Computed values

formula & space group & case & method & spin population summed over all Ga atoms [electrons] & spin population summed over all N atoms [electrons] & spin population summed over all Pd atoms [electrons] \\
\hline
wurtzite gallium nitride & P63mc & substitutional Pd impurity at the Ga site, charge +1, spin 1, about C3v symmetry & HSE06 & 0.04 & 1.16 & 0.80 \\